formula, case, theory, remark, net charge on N from ground-state IAO population analysis [e]
all-amorphous HfO2-on-InGa3Zn2O8 stack, "added N atom (bonded to 1 N at 1.25 Å, 1 O at 1.25 Å and 1 Hf at 2.26 Å; 0.2 Å into the amorphous HfO2 from the interface) at an O vacancy with 2 N in place of 2 O beside it (charge +6; 0.5 Å into the amorphous InGa3Zn2O8 from the interface) in a stack", HSE06, one small model of the interface; includes a wider rearrangement of the stack; an unsure alignment; atoms move off their sites; the defect has rebonded away from its first site, 0.23